Within r²SCAN, Ca₃Pt₂Ga₂ in Pbcm is found to have an average atomic basin volume of calcium from Bader analysis of 14.6 Å³, an average atomic basin volume of platinum from Bader analysis of 31.0 Å³ and an average atomic basin volume of gallium from Bader analysis of 25.2 Å³.
Within r²SCAN, CoPt4 in I4/m is found to have a Co 3d contribution to N(EF) in states per eV per Co atom of 0.88 and a Pt 5d contribution to N(EF) in states per eV per Pt atom of 0.81.